First-principles data

Q: What does harmonic transition-state theory on r²SCAN+rVV10//rev-vdW-DF2 give for the dissociation of adsorbed Cp into adsorbed cyclo[CCHCHCHCH] and an adsorbed H atom on Rh(100) (remark: the same calculation in rev-vdW-DF2 missed its lab check on barriers)?
A: The log10 of the forward rate constant in s⁻¹ (200 °C) is 0.5, the log10 of the forward rate constant in s⁻¹ (300 °C) is 2.7, the log10 of the forward rate constant in s⁻¹ (400 °C) is 4.2 and the log10 of the backward rate constant in s⁻¹ (300 °C, per site at unit coverages) is 8.3.

Task: estimate the rev-vdW-DF2 result for the band of the bend of OH bonded to two Zr (the 2nd highest in wavenumber of 4 such; one mode per cell) at the reacting site after the step O-H* + MoO2Cl2 → O-MoO2Cl* + HCl on hydroxylated m-ZrO2(001) surface at a bridging OH coverage of 7.5 nm⁻² (A_cell = 1.1 nm²) (remark: such values missed their lab check in r2SCAN+rVV10; the product may have lower forms).
Answer: harmonic wavenumber 1069 cm-1

Task: estimate the RPBE on rescaled r²SCAN geometries result for an unsupported Ø 1.21 nm nanowire with [110] axial orientation, made of Ru2Al3 (I4/mmm) (37 atoms/cell, cell formula Al22Ru15) (remark: not checked against measurements).
Answer: excess energy over the bulk crystal (0 K, surplus atoms referred to Ru metal) 0.576 eV/atom and excess energy per nominal surface area (0 K, surplus atoms referred to Ru metal) 2.01 J/m²

Q: What does HSE06 ΔSCF on r²SCAN+rVV10 geometries give for an In atom (bonded to 3 C, and to N of the surface) of intact adsorbed InMe3 on AlN(10-10) with one NH2 on each surface Al atom and one H on each surface N atom (adsorbate coverage of 1.08 per nm²) (remark: its lab check passed, but had no case like this; its calibration, in a metal, may not carry over)?
A: The core-level In 3d5/2 binding energy (from the vacuum level of the adsorbate-free surface, calibrated to one measured line) is 447.86 eV.

Task: estimate the HSE06 result for C on O's site next to Ti on Hf's site in HfZrO4 (Pc) (polar orthorhombic phase, Hf and Zr in alternate (001) planes, charge +1, spin 1/2, on the O site with 2 Hf and 1 Zr at a mean 2.11 Å, about C1 symmetry, nucleus: O with 2 Hf at 2.12 to 2.24 Å and 2 Zr at 2.15 to 2.24 Å, 4.75 Å from the atom with the most spin) (remark: this charge is never the stable one).
Answer: net p spin on the atom (in its PAW sphere) 0.006 electrons

Q: What does RPBE on r²SCAN geometries give for Cr diffusion by exchange with a vacancy in divanadium nitride (P-31m) (substitutional on the V site, paired with a V vacancy, chemical potentials limited by the elemental phases or spontaneous vacancy formation, competing compounds neglected) (remark: the same calculation in r2SCAN missed its lab check; diffusion in real samples may be far faster)?
A: The activation energy of diffusion with equilibrium vacancies (V-rich) is 4.78 eV and the activation energy of diffusion with equilibrium vacancies (N-rich) is 3.50 eV.

Q: What does PW6B95-D3(BJ)//ωB97X-D3(BJ) give for the exchange reaction MoH2Cl2(g) + BH3(g) → MoH3Cl(g) + BH2Cl(g) (remark: not checked against measurements)?
A: The reaction enthalpy at 298 K is 52.7 kJ/mol.

Task: estimate the TASK on r²SCAN geometries result for GaP (F-43m) with Te on 3.12% of the P sites (7.7×10²⁰ cm⁻³) (periodic array of neutral dopants, at the undoped r2SCAN lattice, no spin-orbit coupling) (remark: not checked against measurements).
Answer: shift of the valence band edge on doping (aligned at the host's cores) -0.026 eV, spectral weight kept by the valence band edge 99 %, share of the valence band edge on Te 3.3 %, shift of the conduction band edge on doping (aligned at the host's cores) -0.086 eV, spectral weight kept by the conduction band edge 95 % and share of the conduction band edge on Te 2.5 %

Q: What does HISS give for interstitial H near the interface of Al2O3 on Al0.25Ga0.75N(0001) (4.6 Å into the amorphous Al2O3 from interface 2, the N face, (000-1), of Al0.25Ga0.75N against Al2O3, bonded to 1 O at charge +1, bonded to 1 Al at charge -1) (remark: one site in one model; its depth differs with its charge; the same calculation in HSE06 missed its lab check)?
A: The transition level above valence band of Al0.25Ga0.75N (+1/-1) is 3.66 eV.

Q: What does r²SCAN with HSE06 band edges give for Al in an interstitial position (Al_i) in Zn4SeS3 (P-43m) (ordered phase of the alloy) (remark: a lower state may be missing; the guest may have taken a host atom's site; such peaks were too low in GaN)?
A: The emission peak if radiative (hole capture at charge +1) is 1.11 eV.

Q: What does RPBE//rev-vdW-DF2 give for the reaction SiH2Cl2* → SiHCl2* + H* on Si-terminated CoSi2(111) precovered with 2.7 Me-amd per nm² (1.49 nm² cell, Me-amd: N,N'-dimethylacetamidinate) (remark: the layer rearranges into a lower form than its reference; the layer has a lower arrangement that the search missed)?
A: The reverse activation barrier from the separately adsorbed products is 0.69 eV.

Task: estimate the RPBE on rescaled r²SCAN geometries result for cleavage along the (001) plane of zirconium disilicide (Cmcm) (C49, cell axes c < a < b, cleavage between planes separated by 1.83 Å, each surface exposing both Zr and Si) (remark: not checked against measurements).
Answer: relaxed work of separation (both faces together, in the 1×1 cell) 2.62 J/m², rigid work of separation (both faces together, unrelaxed) 2.96 J/m² and peak traction (in rigid separation, estimated at r2SCAN's peak opening) 26.9 GPa

Q: What does r²SCAN ΔSCF on r²SCAN+rVV10 geometries give for an S atom (bonded to H and C, and to Ge of the surface) of intact adsorbed MeSH on clean (100) surface of germanium with p(2×2) ordering of buckled dimers (adsorbate coverage of 0.78 per nm²) (remark: not checked against measurements; less sure, as electrons probably drifted into a level that the hole pulls down)?
A: The core-level S 2p3/2 binding-energy shift (relative to S bonded to H and C in gaseous MeSH) is -0.41 eV and the final-state (screening) part of the S 2p3/2 shift (relative to S bonded to H and C in gaseous MeSH) is -2.92 eV.

Q: What does r²SCAN on r²SCAN+rVV10 geometries give for a surface O atom (bonded to Zn, and to Sn of the adsorbate; accepting an H bond from O; 0.5 Å above the adsorbate-free surface's top heavy atom) beside the adsorbed product of the step O-Sn(iPr)(NMe2)2* + H2O → O-Sn(iPr)(NMe2)(OH)* + HNMe2 (earlier: Sn(iPr)(NMe2)3 binds at O-H and loses NMe2 as HNMe2) on (0001) face of wurtzite-structure ZnO after hydroxylation, carrying 5.6 OH bridges per nm² (adsorbate coverage of 0.92 per nm²) (remark: the slab has an unscreened polarization field; the product may have lower forms)?
A: The Bader charge of O (ground state) is -1.23 e and the Bader charge of O (with the core hole, counting its charge) is -0.76 e.

Task: estimate the LAK on r²SCAN geometries result for a Ga atom (bonded to 4 O; 3.63 Å from the defect) at an O vacancy (charge +2; the missing O was bonded to 1 In, 1 Ga and 1 Zn; nearest metals Zn at 2.7 Å, Zn at 2.7 Å, Ga at 2.8 Å, In at 3.1 Å and Ga at 3.6 Å) in a-In–Ga–Zn–O with cation ratio In:Ga:Zn = 2:1:2 (remark: such values missed their lab check; a learned potential made the glass; includes a lasting rearrangement of the glass).
Answer: quadrupole coupling C_Q of ⁷¹Ga 19.0 MHz

Q: What does HSE06 on r²SCAN geometries give for an O atom (bonded to 3 In; 1.74 Å from the defect) at interstitial H (charge -1; as a hydroxyl; nearest metals In at 2.3 Å, Zn at 2.4 Å, In at 2.5 Å, In at 2.7 Å and In at 2.9 Å) in a-In–Ga–Zn–O with cation ratio In:Ga:Zn = 10:1:1 (remark: such values missed their lab check; a learned potential made the glass; it may ionize in a larger cell; metals trap two of the electrons, and in HSE06 such forms are almost never as stable as charge +1; includes a lasting rearrangement of the glass)?
A: The quadrupole coupling C_Q of ¹⁷O is 4.94 MHz.